Compound & Symmetry & Functional & Bulk modulus B0 [GPa] \\
\hline
Sc₃Se₃S & I4₁32, No. 214 & r²SCAN+rVV10 & 67 \\
BaPb₃Te₄ (barium lead telluride) & Cmmm, No. 65 & r²SCAN+rVV10 & 41 \\
Cr2O(PO4) & Pnma & r²SCAN+U & 157 \\
Gd₃Cu₃Sb₄ (gadolinium copper antimonide) & I-43d, No. 220 & DFT (r2SCAN) & 80 \\
YPb2 & I41/amd & DFT (r2SCAN) & 57 \\
PtSi & P212121 & DFT (LDA) & 191 \\
intermetallic Co₃Zn₅ & Cmmm, No. 65 & DFT (r2SCAN) & 136 \\
Ba₂CuS₃ (barium copper sulfide) & Cmcm, No. 63 & DFT (r2SCAN) & 42 \\
ilmenite-type MgSnO₃ & R-3, No. 148 & r²SCAN+rVV10 & 164 \\
intermetallic YFe₆Ga₆ & Immm, No. 71 & DFT (r2SCAN) & 127 \\
Y₂CuSe (yttrium copper selenide) & Cmcm, No. 63 & DFT (r2SCAN) & 77 \\
Ba₃Ga₄O₉ (barium gallium oxide) & P-1, No. 2 & r²SCAN+rVV10 & 78 \\
intermetallic ScNi & Pm-3m, No. 221 & DFT (r2SCAN) & 117 \\
SrCaSi (strontium calcium silicide) & P-62m, No. 189 & DFT (r2SCAN) & 38 \\
TiV₂C₃ (titanium vanadium carbide) & C2/m, No. 12 & DFT (r2SCAN) & 302 \\
HfNb2Mo & Immm & r²SCAN+rVV10 & 171 \\
CuAl2O4 & I41/amd & r²SCAN+U & 206 \\
TaRuB & Pmma & DFT (r2SCAN) & 308 \\
intermetallic Cu₂HfGa & Fm-3m, No. 225 & DFT (r2SCAN) & 149 \\
LiSn₄S₈ (lithium tin sulfide) & R-3m, No. 166 & r²SCAN+rVV10 & 35 \\
Nb3Sb & Pm-3n & DFT (r2SCAN) & 180 \\
SrLaCuSi₃ (strontium lanthanum copper silicide) & Cmmm, No. 65 & DFT (r2SCAN) & 80 \\
ZnInPSe & R3m, No. 160 & DFT (r2SCAN) & 65 \\
Bi₂NiO₆ (bismuth nickel oxide) & P312, No. 149 & r²SCAN+U & 141 \\